Within hybrid DFT (HSE06), a vacant Ge site near the boundary between SiO$_{2}$ and a Ge(001) substrate (4.9 Å into the Ge from interface 1, Ge coordination 4) (remark: one site in one model; not converged with the cell's size; this method missed its lab check) is found to have an optical (vertical) transition level ε$_{opt}$(0→-1) above the valence band edge of Ge of 0.19 eV, an E$_{rel}$ (q: 0 → -1, after the vertical transition) of 0.14 eV, an optical (vertical) transition level ε$_{opt}$(-1→0) above the valence band edge of Ge of -0.03 eV, an E$_{rel}$ (q: -1 → 0, after the vertical transition) of 0.08 eV and a ΔQ = (Σ m$_{i}$ ΔR_i²)^½ between charge states 0 and -1 of 3.0 amu^½ Å. a Si vacancy near the interface of coherently strained Ge on Si(001) (7.5 Å into the Si from interface 1, Si coordination 4) was studied in hybrid DFT (HSE06) (remark: one site in one model; one charge is only metastable; this method missed its lab check), where its optical (vertical) transition level ε$_{opt}$(0→-1) above the valence band edge of Ge equals 0.00 eV, its E$_{rel}$ (q: 0 → -1, after the vertical transition) equals 0.22 eV, its optical (vertical) transition level ε$_{opt}$(-1→0) above the valence band edge of Ge equals -0.37 eV, its E$_{rel}$ (q: -1 → 0, after the vertical transition) equals 0.15 eV and its ΔQ = (Σ m$_{i}$ ΔR_i²)^½ between charge states 0 and -1 equals 3.6 amu^½ Å.